Task: estimate the r²SCAN result for the (100) surface of CeCoSn2 [P21/m].
Answer: r2SCAN molecular adsorption energy of NH3 -0.87 eV

Q: What does r²SCAN give for the (131) surface plane of Sm2HfN3 [C2/c, monoclinic]?
A: The r2SCAN molecular adsorption energy of NH3 is -0.82 eV.

Task: estimate the r²SCAN result for the (011) surface plane of W2Mn4Si5 [Ibam, orthorhombic].
Answer: r2SCAN molecular adsorption energy of NH3 -1.46 eV

Task: estimate the r²SCAN result for the (10-10) surface plane of Sc4AsSe3 [P-3m1, trigonal].
Answer: r2SCAN molecular adsorption energy of NH3 -1.12 eV